DFT results

HoPO4 (I41/amd)
functional: r²SCAN0
elastic constant C33: 412 GPa
elastic constant C44: 85.0 GPa
elastic constant C66: 19.9 GPa